Q: What does DFT (PBEsol) give for Cd₃Al₃SbAs₂Se₃ [Cm, monoclinic]?
A: The mean electron effective mass is 0.08 electron masses.